First-principles data

reaction Rh(CH2CHCHCH2)(Cp)* → Rh(cyclo[CCHCHCHCH])(CH2CHCHCH2)* + H* on Rh(211) precovered with 11.2 H per nm², 1.78 nm² of surface per periodic cell
functional: rev-vdW-DF2
length of the breaking C-H bond in the transition state: 1.70 angstrom
imaginary frequency of the transition state (magnitude, rigid slab): 636 cm-1
net charge on the adsorbate at the saddle point (Bader partitioning): -0.04 e
ZPE(TS) − ZPE(reactant state): -0.11 eV

cyclo[CH2CH2CH2CH2CH]* + * → cyclo[CH2CH2CH2CHCH]* + H* over Cu(111)
functional: rev-vdW-DF2
length of the breaking C-H bond in the transition state: 1.50 angstrom
imaginary frequency of the transition state (magnitude, rigid slab): 967 cm-1
net charge on the adsorbate at the saddle point (Bader partitioning): -0.19 e
ZPE(TS) − ZPE(reactant state): -0.15 eV

cyclo[C(CH2CH3)CH2CH2CH2CH]* + * → cyclo[C(CH2CH3)CH2CH2CHCH]* + H* on RuAl(110) (Al/Ru-terminated)
functional: rev-vdW-DF2
length of the breaking C-H bond in the transition state: 1.52 angstrom
imaginary frequency of the transition state (magnitude, rigid slab): 819 cm-1
net charge on the adsorbate at the saddle point (Bader partitioning): -0.48 e
ZPE(TS) − ZPE(reactant state): -0.13 eV

cyclo[CH(O)CHCHCHCHCH]* + * → cyclo[CCHCH(O)CHCHCH]* + H* over W(110)
functional: rev-vdW-DF2
length of the breaking C-H bond in the transition state: 1.57 angstrom
imaginary frequency of the transition state (magnitude, rigid slab): 1129 cm-1
net charge on the adsorbate at the saddle point (Bader partitioning): -2.00 e
ZPE(TS) − ZPE(reactant state): -0.16 eV

loss of one H atom from adsorbed Ir(CH2CHCH2)3 to the Ir(111) surface, leaving Ir(CH2CHCH2)2(CH2CCH2)* and H*, at a CH3C precoverage of 5.0 per nm², 1.61 nm² of surface per periodic cell
functional: rev-vdW-DF2
remark: the barrier may be too low, as DFT didn't follow the whole path
length of the breaking C-H bond in the transition state: 1.71 angstrom
imaginary frequency of the transition state (magnitude, rigid slab): 360 cm-1
net charge on the adsorbate at the saddle point (Bader partitioning): -0.03 e
ZPE(TS) − ZPE(reactant state): -0.14 eV

reaction CH3NH2* → CH2NH2* + H* on Al-terminated D023-ZrAl3(110)
functional: rev-vdW-DF2
length of the breaking C-H bond in the transition state: 1.51 angstrom
imaginary frequency of the transition state (magnitude, rigid slab): 1318 cm-1
net charge on the adsorbate at the saddle point (Bader partitioning): -0.76 e
ZPE(TS) − ZPE(reactant state): -0.19 eV

reaction Ru(CH2CHCHCH2)(PhEt)* → Ru(CH2CHCHCH)(PhEt)* + H* on Ru(0001) precovered with 7.5 O per nm², 1.59 nm² cell, PhEt: ethylbenzene
functional: rev-vdW-DF2
remark: the barrier may be far too high, as the path may not begin at the reactant's lowest pose
length of the breaking C-H bond in the transition state: 1.62 angstrom
imaginary frequency of the transition state (magnitude, rigid slab): 694 cm-1
net charge on the adsorbate at the saddle point (Bader partitioning): 0.07 e
ZPE(TS) − ZPE(reactant state): -0.14 eV

reaction CH3C(CH2)CH2* → tmm* + H* on Al-terminated Ni2Al3(10-11), tmm: trimethylenemethane
functional: rev-vdW-DF2
length of the breaking C-H bond in the transition state: 1.68 angstrom
imaginary frequency of the transition state (magnitude, rigid slab): 849 cm-1
net charge on the adsorbate at the saddle point (Bader partitioning): -1.64 e
ZPE(TS) − ZPE(reactant state): -0.15 eV

reaction Ni(CH2CHCH2)(Cp)* → Ni(CH2CCH2)(Cp)* + H* on Si-terminated NiSi2(111) precovered with 5.2 CH2CHCH2 per nm², 1.15 nm² of surface per periodic cell
functional: rev-vdW-DF2
remark: the layer has a lower arrangement that the search missed; the surface itself rearranges; counts from the reactant's rearranged layer; the top may be too high, as its layer is in a higher form than the reactant's; the search may have missed a lower arrangement of the layer
length of the breaking C-H bond in the transition state: 1.80 angstrom
imaginary frequency of the transition state (magnitude, rigid slab): 726 cm-1
net charge on the adsorbate at the saddle point (Bader partitioning): -0.78 e
ZPE(TS) − ZPE(reactant state): -0.18 eV

hydrogen loss from adsorbed CH3CH(CH3)N (CH3CH(CH3)N* → CH3C(CH3)N* + H*) on the Ni/Si-terminated NiSi(010) slab with bulk axes b < a < c
functional: rev-vdW-DF2
length of the breaking C-H bond in the transition state: 1.61 angstrom
imaginary frequency of the transition state (magnitude, rigid slab): 769 cm-1
net charge on the adsorbate at the saddle point (Bader partitioning): -1.49 e
ZPE(TS) − ZPE(reactant state): -0.20 eV

reaction Sc(acac)3* → Sc(CH3C(O)CHC(CH2)O)(acac)2* + H* on Al/Sc-terminated Al3Sc(111) precovered with 6.9 H per nm², 2.03 nm² cell, acac: acetylacetonate
functional: rev-vdW-DF2
remark: the search may have missed a lower arrangement of the layer
length of the breaking C-H bond in the transition state: 1.54 angstrom
imaginary frequency of the transition state (magnitude, rigid slab): 994 cm-1
net charge on the adsorbate at the saddle point (Bader partitioning): -3.83 e
ZPE(TS) − ZPE(reactant state): -0.16 eV

reaction Co(acac)2* → Co(CH3C(O)CHC(CH2)O)(acac)* + H* on Co/Si-terminated CoSi(100) precovered with 1.9 acac per nm², 1.56 nm² cell, acac: acetylacetonate
functional: rev-vdW-DF2
length of the breaking C-H bond in the transition state: 1.58 angstrom
imaginary frequency of the transition state (magnitude, rigid slab): 996 cm-1
net charge on the adsorbate at the saddle point (Bader partitioning): -0.71 e
ZPE(TS) − ZPE(reactant state): -0.17 eV

the reaction Ti(N(CH3)2)3(Cp)* → Ti(cyclo[CCHCHCHCH])(N(CH3)2)3* + H* on Si-terminated C54-TiSi2(111) precovered with 8.8 Si per nm², 1.82 nm² cell
functional: rev-vdW-DF2
remark: the search may have missed a lower arrangement of the layer; the barrier may be too low, as DFT didn't follow the whole path
length of the breaking C-H bond in the transition state: 1.42 angstrom
imaginary frequency of the transition state (magnitude, rigid slab): 830 cm-1
net charge on the adsorbate at the saddle point (Bader partitioning): -0.85 e
ZPE(TS) − ZPE(reactant state): -0.20 eV

reaction CH3CH(CH2)CH3* → CH3C(CH2)CH3* + H* on Al-terminated θ-CuAl2(001) precovered with 2.7 (Cp) per nm², 1.83 nm² of surface per periodic cell
functional: rev-vdW-DF2
remark: the layer rearranges into a higher form than its reference, and a lower one may exist
length of the breaking C-H bond in the transition state: 1.98 angstrom
imaginary frequency of the transition state (magnitude, rigid slab): 351 cm-1
net charge on the adsorbate at the saddle point (Bader partitioning): -0.78 e
ZPE(TS) − ZPE(reactant state): -0.16 eV

loss of one H atom from adsorbed CH3CH2I to the Mo(110) surface, leaving CH3CHI* and H*, at a N(CH3)2 precoverage of 4.5 per nm², 1.12 nm² of surface per periodic cell
functional: rev-vdW-DF2
remark: the layer rearranges into a higher form than its reference, and a lower one may exist; a reactant or product has no intact minimum; further bonds break past the saddle
length of the breaking C-H bond in the transition state: 1.64 angstrom
imaginary frequency of the transition state (magnitude, rigid slab): 1269 cm-1
net charge on the adsorbate at the saddle point (Bader partitioning): -0.48 e
ZPE(TS) − ZPE(reactant state): -0.15 eV

cleavage of CH3C* into CH2C* and H* on Al/Cu-terminated η2-CuAl(001) (setting with b shortest and a longest)
functional: rev-vdW-DF2
length of the breaking C-H bond in the transition state: 1.83 angstrom
imaginary frequency of the transition state (magnitude, rigid slab): 628 cm-1
net charge on the adsorbate at the saddle point (Bader partitioning): -1.90 e
ZPE(TS) − ZPE(reactant state): -0.15 eV

H atom transfer from adsorbed CH3CH(CH3)CH3 to the Al-terminated NiAl(100) surface, leaving CH3CH(CH2)CH3*
functional: rev-vdW-DF2
length of the breaking C-H bond in the transition state: 1.50 angstrom
imaginary frequency of the transition state (magnitude, rigid slab): 1272 cm-1
net charge on the adsorbate at the saddle point (Bader partitioning): -0.79 e
ZPE(TS) − ZPE(reactant state): -0.17 eV

decomposition of adsorbed Ti(CH3)Cl3 to adsorbed Ti(CH2)Cl3 and adsorbed H on aluminum-terminated Al3Ti(110) with 17.1 preadsorbed aluminum atoms per square nanometer, 1.4 nm² of surface per periodic cell
functional: rev-vdW-DF2
remark: DFT didn't follow the whole path
length of the breaking C-H bond in the transition state: 1.66 angstrom
imaginary frequency of the transition state (magnitude, rigid slab): 1049 cm-1
net charge on the adsorbate at the saddle point (Bader partitioning): -2.33 e

reaction Pt(MeCp)* + O* → Pt(cyclo[C(CH2)CHCHCHCH])* + OH* on Pt(111)
functional: rev-vdW-DF2
remark: the barrier may be too low, as DFT didn't follow the whole path
length of the breaking C-H bond in the transition state: 1.49 angstrom
dTS(H-O), forming bond: 1.13 angstrom
imaginary frequency of the transition state (magnitude, rigid slab): 781 cm-1
net charge on the adsorbate at the saddle point (Bader partitioning): -0.16 e
ZPE(TS) − ZPE(reactant state): -0.14 eV